compound  space group  theory  magnitude of the spin contribution to the neptunium magnetic moment in the presence of SOC [μ_B]
NpSSb  P4/nmm, No. 129  DFT-r2SCAN  3.53